[DFT-PBEsol] Ga₂In₃AsSb₄ (Imm2, #44): volume per atom = 30.9 A^3/atom